First-principles data

We ran HSE06 on Zr3HfCN3 in P4/mmm and found that its lowest q = 0 optical phonon frequency ν_opt (minus sign if imaginary) is 176.0 cm⁻¹.
When CoPt5Cu4 in P4/mmm is calculated with EAM (force field), the lowest q = 0 optical phonon frequency ν_opt (minus sign if imaginary) is 39.47 cm⁻¹.
We ran PBEsol+U+D4 on Mg2SrUO6 in R-3 and found that its lowest q = 0 optical phonon frequency ν_opt (minus sign if imaginary) is 104.0 cm⁻¹, its orientationally averaged electronic relative permittivity εr,∞ is 3.872, its mean long-wavelength refractive index is 1.968 and its birefringence Δn (ne − no) is 0.134.
We ran EAM (force field) on PdNi3 in I4/mmm and found that its lowest q = 0 optical phonon frequency ν_opt (minus sign if imaginary) is 114.6 cm⁻¹.
When ScMo2B6 in P6/mmm is calculated with SevenNet-l3i5 (machine-learned potential), the lowest q = 0 optical phonon frequency ν_opt (minus sign if imaginary) is -53.60 cm⁻¹.
When Ti4IrZn3 in Pmmm is calculated with PBEsol, the lowest q = 0 optical phonon frequency ν_opt (minus sign if imaginary) is 80.15 cm⁻¹.
We ran MACE-MPA-0 (machine-learned potential) on Ge3SnSeTe3 in R3m and found that its lowest q = 0 optical phonon frequency ν_opt (minus sign if imaginary) is 38.11 cm⁻¹.
When Ba3Te2O9 in R-3m is calculated with PET-OMat-S (machine-learned potential), the lowest q = 0 optical phonon frequency ν_opt (minus sign if imaginary) is -159.4 cm⁻¹.
We ran r²SCAN on MoMnIrGe in F-43m (remark: doubtful) and found that its lowest q = 0 optical phonon frequency ν_opt (minus sign if imaginary) is 162.6 cm⁻¹.
We ran WC on CdSiBr6 in R-3 and found that its lowest q = 0 optical phonon frequency ν_opt (minus sign if imaginary) is 49.05 cm⁻¹.
We ran r²SCAN on Hg2InAlCl4 in Cm and found that its lowest q = 0 optical phonon frequency ν_opt (minus sign if imaginary) is 11.08 cm⁻¹.
When Ba2YBiO2Te3 in Cm is calculated with MACE-MPA-0 (machine-learned potential), the lowest q = 0 optical phonon frequency ν_opt (minus sign if imaginary) is 50.26 cm⁻¹.